Simulation summary

HSE06 predicts that the rubidium gold iodide Rb3AuI2 in I4/mmm has an a of 5.210 angstrom, a c-axis lattice parameter of 22.06 angstrom, a ρ of 3.922 g/cm3, an average distance from each atom to its closest neighbor of 3.644 angstrom and a min. internuclear distance of 3.612 angstrom.
PBEsol gives NiAs-type NiTe in P63/mmc an a of 3.970 angstrom, a c-axis lattice parameter of 5.180 angstrom, a ρ of 8.749 g/cm3, an average distance from each atom to its closest neighbor of 2.611 angstrom and a mean bond length at the Ni site for 6-fold coordination of 2.619 angstrom. Experimentally, NiTe (P63/mmc) has a = 3.957, c = 5.354 Å (NiAs type) and a density of 8.37 g/cm³ (NiAs type, powder, X-ray density).
r2SCAN predicts that a phosphorus substitutional on germanium (P_Ge) in LaYGeSe in R3m (sublattice concentration 1/7) has an a of 4.253 angstrom, a c-axis lattice parameter of 20.93 angstrom, a ⟨d⟩ from the doped site to its 6 NNs of 2.940 angstrom and a change in average atomic volume of -0.969 %.
r2SCAN predicts that a copper substitutional on germanium (Cu_Ge) (5-fold site) in calcium iridium indium germanide Ca2Ir4InGe3 in C222 (sublattice concentration 1/9) has an a of 5.969 angstrom, a lattice constant b of 5.971 angstrom, a c-axis lattice parameter of 10.47 angstrom, a ⟨d⟩ from the doped site to its 5 NNs of 2.519 angstrom and a change in average atomic volume of -0.095 %.
r2SCAN gives ordered GaAs0.8Sb0.2 in I-4 an a of 9.104 angstrom and a c-axis lattice parameter of 5.760 angstrom.
PBEsol predicts that a (100) slab of ordered Mn2Ga0.5Al0.5 (~8 Å thick ({110} of the parent tetragonal lattice)) (remark: doubtful) has an a of 3.892 angstrom, a lattice constant b of 8.904 angstrom, an average distance from each atom to its closest neighbor of 2.340 angstrom and a height difference Δz between the highest and lowest atoms of 6.450 angstrom.
r2SCAN gives a nickel substitutional on palladium (Ni_Pd) in palladium sulfide Pd6S in P-31c (sublattice concentration 1/36) an a of 5.070 angstrom, a c-axis lattice parameter of 9.567 angstrom, a mean separation between the doped site and its nearest neighbour (NN) of 2.075 angstrom and a change in average atomic volume of -0.716 %.
r2SCAN gives Au7Ag6 in R-3m an a of 5.476 angstrom, a c-axis lattice parameter of 27.90 angstrom, a ρ of 13.93 g/cm3, an average distance from each atom to its closest neighbor of 2.782 angstrom and a min. internuclear distance of 2.714 angstrom.
r2SCAN gives Pt substituting for Hg in stannite Cu2HgGeS4 in I-42m (1 in 4) an a of 5.517 angstrom, a c-axis lattice parameter of 10.27 angstrom, a ⟨d⟩ from the doped site to its 4 NNs of 2.358 angstrom and a change in average atomic volume of -1.849 %.
r2SCAN gives Re substituting for Si in Y5Si3 in P63/mcm (1 in 12) an a of 8.439 angstrom, a c-axis lattice parameter of 6.399 angstrom, a ⟨d⟩ from the doped site to its 11 NNs of 3.127 angstrom and a change in average atomic volume of -0.216 %.
r2SCAN predicts that the molybdenum boride Mo3B2 in P4/mbm has an a of 6.012 angstrom and a c-axis lattice parameter of 3.144 angstrom. Measurements on it find a = 6, c = 3.1 Å (tetragonal).
r2SCAN predicts that Ti5Nb3CN7 in Cm has an a of 6.081 angstrom, a lattice constant b of 8.648 angstrom and a c-axis lattice parameter of 6.116 angstrom.
r2SCAN predicts that a nickel substitutional on arsenic (Ni_As) in cadmium arsenide CdAs2 in I4_122 (sublattice concentration 1/16) has an a of 8.031 angstrom, a c-axis lattice parameter of 4.684 angstrom, a ⟨d⟩ from the doped site to its 4 NNs of 2.481 angstrom and a change in average atomic volume of -1.013 %.
r2SCAN predicts that the thallium indium bromide TlInBr3 in R3 has an a of 8.018 angstrom and a c-axis lattice parameter of 19.75 angstrom.
HSE06 gives Nb substituting for V in RbVN2 in Fd-3m (25% Nb) an a of 8.360 angstrom, a ⟨d⟩ from the doped site to its 4 NNs of 1.905 angstrom and a change in average atomic volume of 5.809 %.
PBEsol predicts that a tungsten substitutional on germanium (W_Ge) in Gd2GeO5 in P2_1/c (sublattice concentration 1/4) has an a of 9.446 angstrom, a lattice constant b of 7.038 angstrom, a c-axis lattice parameter of 6.801 angstrom, a ⟨d⟩ from the doped site to its 4 NNs of 1.900 angstrom and a change in average atomic volume of 3.907 %.